[PBEsol] OH-terminated amorphous SiO2 (4.1 OH nm⁻²), band of the antisymmetric N-C stretch of CH3 bonded to N (mixed with the rock of CH3 bonded to N; one mode per cell) at the reacting site before the step O-H* + (O)2Hf(C5H5)(NMe2)* → (O)3Hf(C5H5)* + HNMe2 (earlier: HfCp(NMe2)3 binds at O-H and loses NMe2 as HNMe2, then the grafted group loses NMe2 as HNMe2 to another O-H), in-plane cell area of 1.5 nm² (remark: not checked against measurements; one small patch, and a learned potential made the glass; rough, from few k-points): infrared intensity (per cell, summed over both in-plane directions) = 52 km/mol
[PBEsol ΔSCF on r²SCAN+rVV10 geometries] bare, unpassivated (001) surface of the monoclinic polymorph of HfO2, surface Hf atom (bonded to 4 O, and to O and C of the adsorbate; 0.7 Å below the adsorbate-free surface's top heavy atom) beside reacted AlMe2(OiPr) (split into C4H10AlO (on Hf and O) and CH3 (on Hf)), surface coverage 0.95 nm⁻² (remark: its lab check passed, but had no case like this; the surface is metastable, as it has a lower form; other products may be lower; less sure for a transition metal in a compound): core-level Hf 4f7/2 binding-energy shift (relative to the substrate's own line) = 0.06 eV